First-principles data

formula	space group	theory	result
TiMoNbC3	C2	DFT-r2SCAN	crystallographic density D_x 7.161 g cm⁻³; average nearest-neighbour interatomic distance 2.175 Å; average distance from Mo to its 6 nearest neighbors 2.200 Å
IrSn2	P4_2/mnm, #136	DFT-HSE06	ΔH_f -0.29 eV atom⁻¹